Simulation summary

Si-rich hydrogenated amorphous silicon nitride (a-SiN:H, 13 at.% H, Si₅₂N₅₆H₁₆ supercell), reaction Si-H + HBr → Si-Br + H2 of one molecule with one Si-H bond, lowest located in a site search for this bond type / rev-vdW-DF2 on r2SCAN+rVV10 geometries (remark: the same calculation in r2SCAN+rVV10 missed its lab check on reaction energies; the glass is a bond-switching model) / ΔEr (free gas + empty glass → reacted glass + free gaseous byproduct, < 0 if favorable) -1.39 eV
step MoI₂* + H* → MoI* + HI* on Mo₅Si₃(110) with Si termination / r2SCAN+rVV10//rev-vdW-DF2 (remark: this method puts whole depositions too far uphill) / energy of reaction with all species adsorbed separately 2.72 eV
β-Si₃N₄(0001) (NH₂: 6.0/nm², NH: 6.0/nm²), reaction N-GaEt2* + NH3 + NH3 → N-GaEt(NH2)* + C2H6 + NH3 (co-reactant's ligand exchange; following N-H* + GaEt3 → N-GaEt2* + C2H6; the grafted Ga is bonded to one N and one NH2 of the surface), lateral cell size 1.50 nm² / RPBE//r2SCAN+rVV10 (remark: not checked against measurements; other bonds change too) / reaction energy with reactants and products at infinite separation -1.33 eV / combined desorption energy of both gaseous products -0.49 eV
reaction Al(dmap)(CH3)* → Al(dmap)* + CH3* on Al-terminated Ni2Al3(10-11), dmap: 1-dimethylamino-2-propoxide / optB88-vdW//rev-vdW-DF2 (remark: this method puts whole depositions too far uphill) / energy of reaction with all species adsorbed separately -0.01 eV
reaction Mo(CH2CHCH2)Cp(CO)2* → MoCp(CO)2* + CH2CHCH2* on Mo(111) / optB88-vdW//rev-vdW-DF2 (remark: this method puts whole depositions too far uphill) / energy of reaction with all species adsorbed separately -0.57 eV
SiH₂Cl₂* → SiH₂Cl* + Cl* on NiSi(111) (Ni/Si-terminated) with 1.3 nm⁻² of preadsorbed N,N'-diisopropylacetamidinate, 1.54 nm² cell, iPr-amd: N,N'-diisopropylacetamidinate / r2SCAN+rVV10//rev-vdW-DF2 (remark: not checked against measurements) / energy of reaction with all species adsorbed separately -1.38 eV
surface reaction N₂O_ads → NO_ads + N_ads on Ir(111) with 2.9 × 10¹⁴ cm⁻² of preadsorbed PF₃, lateral cell area: 1.03 nm² / r2SCAN+rVV10//rev-vdW-DF2 (remark: not checked against measurements) / energy of reaction with all species adsorbed separately -1.20 eV
Zr₂Al₂O₇ glass, reaction Zr-O + NH3 → Zr-NH2 + H-O of one molecule with one Zr-O bond, for one 2.17 Å Zr–O linkage taken as typical, its attacked Zr having 7 bonds to O and its outgoing O having 1 to Al and 2 to Zr, at 97° and 107° to the linkage / PBE0-D3(BJ) on r2SCAN+rVV10 geometries (remark: the same calculation in r2SCAN+rVV10 missed its lab check on reaction energies; a learned potential made the glass; other bonds change too; the search is unsure in glasses with a metal; the attacked bond doesn't fully break) / ΔrE relative to the infinitely separated molecule and glass, negative if exoergic 2.37 eV
reaction Al(N(CH3)2)(Cp)* → Al(Cp)* + N(CH3)2* on Al/Cu-terminated η2-CuAl(001) (axes b < c < a) / RPBE//rev-vdW-DF2 (remark: this method puts whole depositions too far uphill) / energy of reaction with all species adsorbed separately 0.16 eV
the reaction Al(CH3)* → Al* + CH3* on Al/Ni-terminated NiAl(110) precovered with 5.3 Al(CH3) per nm², 0.94 nm² cell / RPBE//rev-vdW-DF2 (remark: this method puts whole depositions too far uphill) / energy of reaction with all species adsorbed separately 1.53 eV
otherwise Cl-passivated Si(001)-(2 × 1) surface, reaction F* + H* → HF(g) (recombinative desorption) at the two atoms of one dimer (Ge-F and Ge-H), lateral cell size 2.36 nm² / r2SCAN+rVV10 (remark: not checked against measurements) / reaction energy to the separated products 1.78 eV / ΔE to the adsorbed products (before desorption) 1.40 eV / desorption energy of the gas-phase product 0.38 eV
Si₂H₆* → 2 SiH₃* on Si-terminated NbSi₂(101̄2) with 7.8 CH₃O/nm² preadsorbed, lateral cell area: 1.53 nm² / optB88-vdW//rev-vdW-DF2 (remark: not checked against measurements; the surface itself rearranges; an adsorbed state may be short-lived; it may split as it lands; the layer rearranges into a higher form than its reference, and a lower one may exist) / energy of reaction with all species adsorbed separately 0.67 eV